Simulation summary

compound	system	method	remark	binding energy of the Ti 2p3/2 photoemission line (zero at the Fermi level, calibrated using one measured line) [eV]
bare (100) face of TiN	surface Ti atom (bonded to 5 N, and to N of the adsorbate; 0.3 Å above the adsorbate-free surface's top heavy atom) beside the adsorbed product of the step SiH3* → SiH2* + H* (earlier: SiH3(NiPr2) dissociates at its bond to NiPr2), adsorbed at an areal density of 0.86/nm²	RPBE ΔSCF on r2SCAN+rVV10 geometries	its lab check passed, but had no case like this; its calibration, in a metal, may not carry over; the product may have lower forms	455.24
clean C54-TiSi<sub>2</sub>(001)	surface Ti atom (bonded to 8 Si, and to Si of the adsorbate; level with the adsorbate-free surface's top heavy atom; one of 2 alike) beside reacted SiI4 (split into Si (on Si and Ti) and 4 × I (on Ti)), adsorbed at an areal density of 0.64/nm²	PBEsol ΔSCF on r2SCAN+rVV10 geometries	its lab check passed, but had no case like this; the thin slab distorts; the surface is metastable, as it has a lower form; its calibration, in a metal, may not carry over; other products may be lower	453.88